With PBEsol on HSE06 geometries, we obtain for interstitial H (charge 0; spin moment 1 μB; 0.3 Å into the Si from the interface; nearest its centre are H at 0.0 Å, N at 1.0 Å and Si at 2.3 Å) in a stack of Si3N4/Si(001) interface (remark: atoms' shifts narrowly missed their lab check; one small model of the interface; the H stays a proton, with its electrons on the stack's own atoms) a Si 2p ΔBE due to the defect (initial state, single atom, r = 2.9 Å from the defect centre) of 0.15 eV, an initial-state Si 2p BE shift due to the defect for the atom with the 3rd highest of 3 distinct values 3.0 Å from its center of -0.61 eV, a defect-induced initial-state Si 2p binding-energy shift for one atom 3.0 Å from the defect center (2nd highest value among 3 site types at that distance) of 0.00 eV, a defect-induced Si 2p core-level binding energy shift (initial-state approximation, single atom at 3.0 Å from the defect centre, highest-valued of 3 groups there) of 0.08 eV, a N 1s ΔBE due to the defect (initial state, single atom, r = 3.1 Å from the defect centre) of -0.07 eV and a Si 2p ΔBE due to the defect (initial state, single atom, r = 3.2 Å from the defect centre) of 0.01 eV.
Calculations on a Si dangling bond (backed by three O) with Al in place of the Si near the interface of SiO2 on Si0.5Ge0.5(001) strained to Si (3.2 Å into the amorphous SiO2 from interface 2) with r²SCAN (remark: one site in one model; not checked against measurements) yield a passivation reaction energy (negative if exothermic) exchanging atoms with fcc Al and Si (Fermi level at mid-gap of Si0.5Ge0.5) of -2.09 eV.